Computed values

[VASP (PBEsol with hybrid band edges)] GaAs, doped with 10^17.6 cm⁻³ Zn, grown at 1000 °C with anion share 0.4 and 10^−2 bar of hydrogen, annealed at 500 °C: log10 of the hole concentration in cm⁻³ = 17.55, solid solubility as log10(atoms/cm³) = 20.13, dopant supersaturation = -1.26 eV
[HSE (33% exact exchange) defect energies in mass action] ZnTe with 1% ZnSe, doped with 10^19.93 cm⁻³ P and 10^19.3 cm⁻³ Cl, grown at 1000 °C with anion share 0.32: log10 of the hole concentration in cm⁻³ = 19.79
[VASP (PBEsol with hybrid band edges)] ZnTe, doped with 10^17.65 cm⁻³ P, grown at 750 °C with anion share 0.5: log10 of the hole concentration in cm⁻³ = 17.56, acceptor ionisation energy = 0.0447 eV, base-10 logarithm of the compensating charge per cubic centimeter = 13.61, dopant supersaturation = -0.350 eV
[VASP (PBEsol with hybrid band edges)] SnSe containing 10^19.95 Na atoms/cm³, grown at 700 °C and anion richness 1 (0 = anion-poor, 1 = anion-rich): log10 of the hole concentration in cm⁻³ = 20.01, acceptor ionisation energy = 0.00163 eV, dopant supersaturation = -0.219 eV
[VASP (PBEsol)] crystal of WSe2 with arsenic doping of 10^17.1 per cm³, thermally annealed at 425 °C following 1100 °C growth at anion share 0.3 under hydrogen at 10^−3.5 bar: log10 of the hole concentration in cm⁻³ = 17.02, acceptor ionisation energy = 0.0789 eV, solid solubility as log10(atoms/cm³) = 19.92, dopant supersaturation = -0.926 eV
[VASP (PBEsol with hybrid band edges)] SnS containing 10^19.83 Na atoms/cm³, grown at 700 °C and anion richness 1 (0 = anion-poor, 1 = anion-rich): log10 of the hole concentration in cm⁻³ = 20.01, base-10 logarithm of the compensating charge per cubic centimeter = 15.18, solid solubility as log10(atoms/cm³) = 20.55, dopant supersaturation = -0.310 eV
[VASP (PBEsol with hybrid band edges)] 4H-SiC grown at T = 2100 °C with anion share 0.8 and doped with Al to 10^20.4 cm^-3: log10 of the hole concentration in cm⁻³ = 17.90, solid solubility as log10(atoms/cm³) = 20.21, dopant supersaturation = 0.148 eV
[VASP (PBEsol with hybrid band edges)] InSe containing 10^17.2 Cd atoms/cm³, grown at 650 °C and anion richness 0.7 (0 = anion-poor, 1 = anion-rich): log10 of the hole concentration in cm⁻³ = 0.7691, solid solubility as log10(atoms/cm³) = 18.61
[HSE (25% exact exchange in Si, 33% in Ge) defect energies with mass action] 10^20.02 cm⁻³ Ga-doped germanium grown at a temperature of 650 °C: log10 of the hole concentration in cm⁻³ = 20.02
[HSE (25% exact exchange, 33% in cubic BN) defect energies in mass action] BAs containing 10^19.73 Be atoms/cm³, grown at 800 °C and anion richness 1 (0 = anion-poor, 1 = anion-rich): log10 of the hole concentration in cm⁻³ = 19.73, base-10 logarithm of the compensating charge per cubic centimeter = 12.6, dopant supersaturation = 0.462 eV
[HSE (25% exact exchange, 33% in cubic BN) defect energies in mass action] doped diamond (C) sample (dopant B, dopant density 10^20.37/cm³, growth temp. 1700 °C): log10 of the hole concentration in cm⁻³ = 19.77, solid solubility as log10(atoms/cm³) = 19.82, dopant supersaturation = 0.505 eV
[VASP (PBEsol with hybrid band edges)] (Ga, P)-codoped Si (N_Ga = 10^20 cm⁻³, N_P = 10^18.8 cm⁻³, T_growth = 900 °C): log10 of the hole concentration in cm⁻³ = 19.97, solid solubility as log10(atoms/cm³) = 19.54, dopant supersaturation = 0.240 eV
[VASP (PBEsol with hybrid band edges)] MoTe2, doped with 10^18.5 cm⁻³ Nb, grown at 650 °C with anion share 0.3: log10 of the hole concentration in cm⁻³ = 18.11, acceptor ionisation energy = 0.110 eV, dopant supersaturation = -0.779 eV
[VASP (PBEsol)] solid solution of 50% Si in Ge grown at 450 °C and containing 10^18.7 Ga dopant atoms per cm³: log10 of the hole concentration in cm⁻³ = 18.73, solid solubility as log10(atoms/cm³) = 20.03, dopant supersaturation = -0.264 eV
[our DFT code (r²SCAN)] 10^18 cm⁻³ B-doped silicon grown at a temperature of 650 °C: log10 of the hole concentration in cm⁻³ = 17.95, solid solubility as log10(atoms/cm³) = 18.92, dopant supersaturation = -0.218 eV
[VASP (PBEsol)] WS2 containing 10^20.55 Nb atoms/cm³, grown at 1100 °C and anion richness 0.85 (0 = anion-poor, 1 = anion-rich): log10 of the hole concentration in cm⁻³ = 20.55, dopant supersaturation = -0.315 eV